DFT-r2SCAN predicts that an Sb atom occupying an Nb site in amorphous NbN (mean across local environments, one per site) (remark: not checked against measurements; a learned potential made the glass; sites were chosen for an easy hop of the host's atom) has a defect-pair binding energy with a neighbouring V_Nb (positive: attractive, negative: repulsive) of 0.23 eV.

DFT-r2SCAN gives an Pd atom occupying an Nb site in amorphous NbN (mean across local environments, one per site) (remark: not checked against measurements; a learned potential made the glass; sites were chosen for an easy hop of the host's atom) a defect-pair binding energy with a neighbouring V_Nb (positive: attractive, negative: repulsive) of -0.31 eV.